Computed values

compound & system & functional & remark & result \\
\hline
the aqueous oxidation of the Si-Si bond of Si(SiH3)2F-SiH3 (a cluster model of silicon) by ClO⁻ & 3 further explicit waters, etchant at 1 mol/L, multistep oxidation & DLPNO-CCSD(T)/CBS//B3LYP-D4 plus ωB97M-V/SMD solvation & this method missed its lab check; rough, as its top isn't a saddle; only the oxidant's O transfer was searched, and its Cl transfer may be much faster & Gibbs free energy of activation ΔG‡ at 25 °C for the greatest climb from the reactants or any previously reached minimum 42.4 kJ mol⁻¹; log10(k$_{Eyring}$/s⁻¹) per bond at 25 °C with 1 mol/L etchant 5.4 \\
Si-O scission of Si(C(CH$_3$)$_3$)(OH)$_2$-OSiH$_3$ by HF, aqueous phase, low-k or silane-monolayer cluster model & 3 additional explicit water molecules, 1 M etchant, associative pathway, not the lowest path found & PBE0-D3(BJ)/SMD//B3LYP-D4 & this method missed its lab check & Gibbs free energy of activation ΔG‡ at 25 °C for the greatest climb from the reactants or any previously reached minimum 87.0 kJ mol⁻¹ \\
aqueous cleavage of the Si-Si bond of SiH-Si at a corner of a ten-atom cage cut from silicon and capped with H, as on a (111) face (a cluster model of silicon) by water (helped by H3PO4) & associative pathway, 3 additional explicit waters, etchant concentration 1 mol/L & r2SCAN-D4/SMD//B3LYP-D4 & this method missed its lab check & Gibbs free energy of activation ΔG‡ at 25 °C for the greatest climb from the reactants or any previously reached minimum 160.3 kJ mol⁻¹; log10(k$_{Eyring}$/s⁻¹) per bond at 25 °C with 1 mol/L etchant -15.3 \\
aqueous scission of the silicon–nitrogen bond in SiF$_3$-NHCH$_3$ (a molecular model for SiCN) by HF in the presence of H$_3$O⁺ & 3 extra explicit H2O, [preassociated etchant] = 1 M, associative mechanism & LC-ωPBE-D3(BJ)/SMD//B3LYP-D4 & this method missed its lab check; ωB97M-V's Si-N barriers are far below those from measured etch rates & Gibbs free energy of activation ΔG‡ at 25 °C for the greatest climb from the reactants or any previously reached minimum 79.3 kJ mol⁻¹; log10 of the Eyring rate constant per bond (s⁻¹) at 25 °C and 1 M preassociated etchant -1.1 \\